Computed values

When tetragonal Co4Rh (I4/m) is calculated with DFT (LDA), the total magnetic moment per atom is 1.43 μB/atom.
When tetragonal Rb2CoF4 (I4/mmm) (+1% [110] uniaxial strain) is calculated with DFT-r2SCAN, the total magnetic moment per atom is 0.43 μB/atom.
We ran DFT-r2SCAN on Fe3Co3PdNi5 (Pmm2) (at 4 GPa) and found that its total magnetic moment per atom is 1.48 μB/atom.
When weberite-type Gd3NbO7 (C222_1) (+1.5% [010]/[100] shear strain) is calculated with TM, the total magnetic moment per atom is 1.91 μB/atom.
We ran DFT-r2SCAN on hexagonal FeCoGa (P6_3/mmc) and found that its total magnetic moment per atom is 1.30 μB/atom.
We ran DFT-PBEsol on Ti5MoFe6 (Immm) (+2.4% uniaxial strain along [100]) and found that its total magnetic moment per atom is 0.12 μB/atom.
We ran optB86b-vdW on cubic FeIn4 (Im-3m) and found that its total magnetic moment per atom is 0.36 μB/atom.
When rhombohedral CrCoF6 (R-3) is calculated with SCAN+rVV10, the total magnetic moment per atom is 0.12 μB/atom.
When ErSeI (Pmmn) (+1% biaxial strain in the (001) plane, other dimensions held) is calculated with HSE06+D3(BJ) (remark: not the ground state), the total magnetic moment per atom is 1.00 μB/atom.
When Cr4Al11 (P-1) (+3.6% uniaxial strain along [100]) is calculated with TM, the total magnetic moment per atom is 0.33 μB/atom.
When rhombohedral ZnRhF6 (R-3) is calculated with DFT-r2SCAN, the total magnetic moment per atom is 0.12 μB/atom.
When orthorhombic MnFeGe (Pmmn) (+2.4% equibiaxial strain in (001)) is calculated with DFT-HSE06, the total magnetic moment per atom is 2.03 μB/atom.